Simulation summary

Q: What does r2SCAN+rVV10 with HSE06 band edges give for cubic YN(100) on a cubic Ge(100) substrate?
A: The valence offset (film less substrate) is -1.49 eV and the conduction offset (film less substrate) is -1.10 eV.

Q: What does DFT (r2SCAN) give for orthorhombic ZnSiN2?
A: The volume is 10.3 Å³/atom.